carborundum (SiC) (space group No. 186), substitutional Mg on the Si site at the Si-core 30° Shockley partial in the basal plane, 4H polytype, Burgers vector 1/3⟨1-100⟩, line along ⟨11-20⟩, glide plane (0001), core structure: glide set, with its core atoms paired along the line, one defect per 12.3 Å of line by dielectric-dependent r²SCAN hybrid on r²SCAN geometries (remark: the same calculation in r2SCAN missed its lab check in Si) => binding energy to the dislocation (positive if they attract, Fermi level at mid-gap, charge 0 at the core and -2 in the bulk) 1.44 eV
Si (space group Fd-3m), interstitial Ni at the Frank partial of vacancy type, Burgers vector 1/3⟨111⟩, line along ⟨110⟩, fault plane (111), core structure: 5/7 ring, with every atom fourfold, one defect per 15.4 Å of line by r²SCAN (remark: this method missed its lab check) => binding energy to the dislocation (positive if they attract, Fermi level 0.15 eV above the valence band) 0.69 eV, binding energy to the dislocation (positive if they attract, Fermi level 0.54 eV above the valence band) 0.69 eV
columbium (Nb) (space group No. 229), Nb-site Os impurity at the edge dislocation (b = 1/2⟨111⟩), b = 1/2⟨111⟩, line direction ⟨112⟩, slip plane (110), defect spacing of 8.0 Å along the line by PBEsol (remark: the same calculation in r2SCAN missed its lab check in other metals; only the best place tried, as it's hardly bound or is repelled) => binding energy to the dislocation (positive if they attract) -0.03 eV
wolfram (W) (space group No. 229), Au_W at the 1/2⟨111⟩ screw dislocation, dislocation with b = 1/2⟨111⟩ lying along ⟨111⟩, defect–image distance 8.2 Å along the line by RPBE on PBEsol geometries (remark: the same calculation in r2SCAN missed its lab check) => binding energy to the dislocation (positive if they attract) 1.23 eV
gallium monoarsenide (GaAs) (space group No. 216), nickel on the gallium sublattice at the As-core 90° Shockley partial dislocation, Burgers vector 1/6⟨112⟩, line along ⟨110⟩, glide plane (111), core structure: glide set, with the double-period reconstruction, one defect per 16.0 Å of line by r²SCAN (remark: this method missed its lab check in Si; includes the potential of a charged line, which depends on the cell) => binding energy to the dislocation (positive if they attract, Fermi level at mid-gap, charge -2 at the core and -1 in the bulk) 0.90 eV, binding energy to the dislocation (positive if they attract, charge -1) 0.86 eV
indium monophosphide (InP) (space group No. 216), substitutional N on the P site at the P-core 90° Shockley partial, Burgers vector 1/6⟨112⟩, line along ⟨110⟩, glide plane (111), core structure: glide set, with the double-period reconstruction, one defect per 16.7 Å of line by dielectric-dependent r²SCAN hybrid on r²SCAN geometries (remark: the same calculation in r2SCAN missed its lab check in Si) => binding energy to the dislocation (positive if they attract, charge 0) 0.72 eV
elemental tantalum (Ta) (space group No. 229), Pd replacing Ta at a ⟨100⟩ dislocation of edge character, ⟨100⟩(011) slip system, dislocation line along ⟨011⟩, one defect every 9.3 Å along the dislocation by r²SCAN on PBEsol geometries (remark: this method missed its lab check) => binding energy to the dislocation (positive if they attract) 0.85 eV
carbon (C) (space group No. 227), interstitial H at the perfect 60° dislocation, Burgers vector 1/2⟨110⟩, line along ⟨110⟩, glide plane (111), core structure: glide set, with a 5/7 ring and its core atoms paired along the line, one defect per 10.1 Å of line by HSE06 on r²SCAN geometries (remark: the same calculation in r2SCAN missed its lab check in Si) => binding energy to the dislocation (positive if they attract, charge 0) 4.14 eV, binding energy to the dislocation (positive if they attract, charge +1) 3.18 eV, binding energy to the dislocation (positive if they attract, charge -1) 5.09 eV